DFT-LDA predicts that polar orthorhombic (Pca21) ZrO2 ((101) thin film, -2% epitaxial strain, lowest unconstrained path found for ferroelectric switching of 32 f.u.) (remark: not checked against measurements) has a barrier height for polarization switching of 40.4 meV per formula unit. HSE06 on r2SCAN+rVV10 geometries predicts that Sr- and Nb-codoped o-HfO2 (Pca2₁), Sr at 3.12% and Nb at 6.25% of the cation sublattice (stress-free, one Hf29Nb2SrO64 SQS, homogeneous ferroelectric reversal along the tetragonal-mediated path) (remark: not checked against measurements) has a barrier height for polarization switching of 59.2 meV per formula unit. DFT (PBEsol) gives GaN (wurtzite), Mg content 12.5% and W content 4.17% of cation sites (unstressed, one Ga40Mg6W2N48 SQS, +P to −P along the lowest unconstrained path located, 48 f.u. switched) (remark: not checked against measurements) a barrier height for polarization switching of 95.1 meV per formula unit. HSE06 on r2SCAN+rVV10 geometries predicts that HfO2:Y (Pca2₁, 6.25% cation-site substitution, 1.56% of O sites vacant for charge balance) ((001) epitaxial film, -2% biaxial strain, alloy modeled by one Hf30Y2O63 SQS, polarization reversal of 32 formula units along the lowest path found without constraints) (remark: not checked against measurements; the path passes a structure below both polar states) has a barrier height for polarization switching of 31.5 meV per formula unit.